Computed values

formula	space group	case	theory	remark	result
Cu3ScIn2O6	C2/m	-	PBEsol	-	vt (polycrystal) 2.544 km s⁻¹; ΘD (elastic) 360.4 K
Si7C	I-42m	N substituting for C, 1 in 8	PBEsol	-	substitution energy E_sub -0.4 eV
HfPdAu2	Pmmn	(001) surface, 15.0 Å film	LDA	doubtful: it includes the strain energy of another functional's geometry	surface energy σ 1.8 J m-2
SrTl2O2	R-3m	sheet, 1 layer	r2SCAN+D3(BJ)	-	electron affinity 2.7 eV
Rh3Pt	I4/mmm	(100) slab, film thickness 7.6 Å	r2SCAN	-	⟨dNN⟩ 2.654 Å; height difference between the highest and lowest nuclei in the film 5.686 Å; minimum nearest-neighbour distance 2.639 Å
TiPdTe4	P-3m1	neutral titanium-on-palladium antisite, relative to the pure elements, supercell of 24 atoms	rev-vdW-DF2	doubtful: it includes the strain energy of another functional's geometry	formation energy -1.1 eV
CuAgZnSiS4	I-4	-	HSE06	-	ΔE_mix vs. I-4 Cu2ZnSiS4 and I-4 Ag2ZnSiS4 -0.901 meV/atom
RuAl3	P4_2/mnm	-	TM	-	ΔEf -0.4 eV/atom
MnRuFeAl	R3m	-	PBEsol	-	electronic DOS in a window of about ±0.4 eV centered on the Fermi energy 0.604 states/eV per atom; maximum spin magnetic moment on a single atom 2.310 μB
In3Ga2ScN6	Pmm2	-	MACE-MPA-0 (machine-learned potential)	-	vt (polycrystal) 3.024 km s⁻¹; ΘD (elastic) 414.9 K
FeCo4Ir7	P2/m	-	PBEsol	-	net magnetization 0.4 μB per atom
Mo2VS3Se3	Cm	two-dimensional crystal, 1 monolayer	LDA	-	electronic DOS in a window of about ±0.2 eV centered on the Fermi energy 0.450 states/eV per atom
Fe4Pt3Ni	P4/mmm	-	HSEsol	-	electronic DOS in a window of about ±0.2 eV centered on the Fermi energy 0.462 states/eV per atom; spin polarisation of the electronic states near the Fermi level -54.95 %; maximum spin magnetic moment on a single atom 3.417 μB
BaSrCrO4	P2_1/m	(010) slab, film thickness 11.5 Å	r2SCAN	-	electron affinity 2.3 eV
Nb2WRuO8	Cmmm	(010) slab, film thickness 10.3 Å	LDA	-	electron work function 4.4 eV
CaMg2Rh	Pnma	-	PBEsol	-	ΔEf -0.3 eV/atom
CdHgSSe	Pmn2_1	-	PET-OMAD-S (machine-learned potential)	-	V/N 27 A^3/atom
NbRh2Al3	P4/mmm	tin substituting for aluminum (8-fold site), 1/12 substitution	PBEsol	-	substitution energy E_sub 2.0 eV
CsYbI3	Pnma	(001) surface, 16.6 Å film	HSEsol	4f levels left out	electron affinity 2.3 eV
Ba2Pt5Si	I4mm	lead substituting for silicon, 1/4 substitution	HSE06	doubtful: it includes the strain energy of another functional's geometry	substitution energy E_sub 2.0 eV
CdSn4Te5	I4/mmm	(001) slab, film thickness 15.5 Å	HSE06	-	electronic DOS in a window of about ±0.2 eV centered on the Fermi energy 0.116 states/eV per atom
La4RuCu3	Pmm2	-	PET-OMAD-S (machine-learned potential)	doubtful: it relaxed to a cell whose proportions differ from the given one's by over 8%	GH 24.67 GPa; Young's modulus E in the Hill approximation 65.00 GPa; VRH Poisson's ratio 0.317; longitudinal acoustic velocity (polycrystalline average) 3.491 km s⁻¹; vt (polycrystal) 1.806 km s⁻¹; ΘD (elastic) 210.9 K
SrCaHf2O6	Imm2	neutral native oxygen interstitial, 30-atom host supercell	HSE06	-	computed largest spacing between adjacent energy levels near the Fermi level 5.897 eV; computed gap between the highest occupied and lowest unoccupied levels 5.897 eV
hexagonal HfB2	-	(10-11) slab, film thickness 10.6 Å	PBEsol	-	electronic DOS in a window of about ±0.2 eV centered on the Fermi energy 0.254 states/eV per atom